DFT results

- the reaction Al(CH3)F2* → Al(CH3)F* + F* on Al-terminated Al3Ti(110): rev-vdW-DF2 Al-F distance in the transition state (breaking bond) 3.15 Å, magnitude of the transition state's imaginary frequency (rigid slab) 119 cm-1, net Bader charge on the adsorbate in the transition state -1.43 e, zero-point correction to the forward barrier -0.02 eV
- *AlHF → *AlH + *F over W(110): rev-vdW-DF2 Al-F distance in the transition state (breaking bond) 3.21 Å, magnitude of the transition state's imaginary frequency (rigid slab) 58 cm-1, net Bader charge on the adsorbate in the transition state -0.35 e, zero-point correction to the forward barrier -0.03 eV
- *AlH(CH3)F → *AlH(CH3) + *F on RuAl(100) (Al-terminated): rev-vdW-DF2 Al-F distance in the transition state (breaking bond) 3.26 Å, magnitude of the transition state's imaginary frequency (rigid slab) 96 cm-1, net Bader charge on the adsorbate in the transition state -0.63 e, zero-point correction to the forward barrier -0.04 eV
- Al–F bond cleavage in Al(CH3CH(CH2)CH3)F2* yielding Al(CH3CH(CH2)CH3)F* and F* on the Al/Rh termination of RhAl(110): rev-vdW-DF2 Al-F distance in the transition state (breaking bond) 3.29 Å, magnitude of the transition state's imaginary frequency (rigid slab) 42 cm-1, net Bader charge on the adsorbate in the transition state -0.53 e, zero-point correction to the forward barrier -0.03 eV
- the reaction Al(CH3)F* → Al(CH3)* + F* on Mo(321): rev-vdW-DF2 Al-F distance in the transition state (breaking bond) 2.14 Å, magnitude of the transition state's imaginary frequency (rigid slab) 45 cm-1, net Bader charge on the adsorbate in the transition state -0.13 e, zero-point correction to the forward barrier -0.01 eV
- *Al(C2H5)F2 → *Al(C2H5)F + *F on Al3Ta(110) (Al-terminated): rev-vdW-DF2 Al-F distance in the transition state (breaking bond) 2.64 Å, magnitude of the transition state's imaginary frequency (rigid slab) 105 cm-1, zero-point correction to the forward barrier -0.02 eV
- elementary step Al(N(CH3)2)3F* → Al(N(CH3)2)3* + F* over the Al–Ir-terminated (110) surface of IrAl: rev-vdW-DF2 Al-F distance in the transition state (breaking bond) 2.84 Å, magnitude of the transition state's imaginary frequency (rigid slab) 16 cm-1, net Bader charge on the adsorbate in the transition state -0.65 e, zero-point correction to the forward barrier -0.08 eV
- dissociation step Al(N(CH3)2)F_ads → Al(N(CH3)2)_ads + F_ads at the Al/Ni-terminated (110) face of NiAl: rev-vdW-DF2 Al-F distance in the transition state (breaking bond) 2.73 Å, magnitude of the transition state's imaginary frequency (rigid slab) 78 cm-1, net Bader charge on the adsorbate in the transition state 0.01 e, zero-point correction to the forward barrier -0.04 eV